| crystal | symmetry | system | functional | remark | result |
|---|---|---|---|---|---|
| Ge3C | P-4m2 | - | r²SCAN+D3(BJ) | doubtful | density of states within about 0.2 eV of the Fermi level 0.063 states/eV per atom |
| zirconium tantalum carbide (Zr$_{2}$Ta$_{3}$C$_{5}$) | R$\bar{3}$m | biaxial ε$_{∥}$ = -3.6%, (0001) plane | SCAN | - | density of states within about 0.2 eV of the Fermi level 0.249 states/eV per atom |
| NbTi$_{5}$C$_{2}$N$_{2}$ | C2 | - | vdW-DF2 | - | density of states within about 0.2 eV of the Fermi level 0.698 states/eV per atom |
| tin titanium carbide (SnTiC$_{2}$) | R$\bar{3}$m | at 3 gigapascals | DFT-r2SCAN | - | density of states within about 0.2 eV of the Fermi level 0.165 states/eV per atom; mean Fermi velocity 5.024 10⁵ m/s |
| In$_{2}$Al$_{2}$N$_{3}$P | Pmm2 | - | DFT (LDA) | - | density of states within about 0.2 eV of the Fermi level 0.077 states/eV per atom |
| ordered Sn$_{0.5}$Si$_{1.5}$GeC | Pm | [001], [010] shear strain component = +1.2% | DFT-r2SCAN | doubtful: the k-mesh, or the interpolation on it, may be too coarse | density of states within about 0.2 eV of the Fermi level 0.209 states/eV per atom |
| PtNi5 | Pmmm | -1% uniaxial strain along [001] | DFT-PBE | - | density of states within about 0.2 eV of the Fermi level 1.625 states/eV per atom; spin polarisation near the Fermi level -75.22 %; largest spin moment on one atom 0.690 μB; energy relative to the unstrained cell 0.882 meV/atom; uniaxial stress, positive in tension -2.403 GPa |
| iron cobalt boride (Fe$_{3}$CoB$_{2}$) | Fmm2 | biaxial ε$_{∥}$ = +1.6%, (010) plane | DFT-r2SCAN | - | density of states within about 0.2 eV of the Fermi level 0.577 states/eV per atom; spin polarisation near the Fermi level -46.81 %; largest spin moment on one atom 2.334 μB |
| Co$_{5}$Cu$_{3}$ intermetallic | P$\bar{6}$m2 | biaxial ε$_{∥}$ = -1.2%, (0001) plane | DFT-PBE | - | density of states within about 0.2 eV of the Fermi level 0.810 states/eV per atom; spin polarisation near the Fermi level -60.11 %; largest spin moment on one atom 1.713 μB; energy relative to the unstrained cell 4.512 meV/atom; mean in-plane stress, positive in tension -4.973 GPa |
| Ga$_{2}$Al$_{2}$N$_{3}$Sb | P3m1 | - | DFT-PBEsol | - | density of states within about 0.2 eV of the Fermi level 0.171 states/eV per atom |
| PtNi3Si4 | Pm | +0.75% biaxial strain in the (001) plane | DFT-PBEsol | - | density of states within about 0.2 eV of the Fermi level 0.261 states/eV per atom; energy relative to the unstrained cell 1.306 meV/atom; mean in-plane stress, positive in tension 2.249 GPa |
| Ru$_{2}$CoCu intermetallic | Pmmm | biaxial ε$_{∥}$ = +3%, (001) plane | DFT-r2SCAN | doubtful | density of states within about 0.2 eV of the Fermi level 1.268 states/eV per atom; mean Fermi velocity 3.126 10⁵ m/s |